Calculated properties

1. La₂SeS₂ (I4̄2d): DFT-r2SCAN mass per unit volume 5.33 g/cc, energy relative to competing phases 29 meV atom⁻¹, energy of cohesion 5.70 eV/atom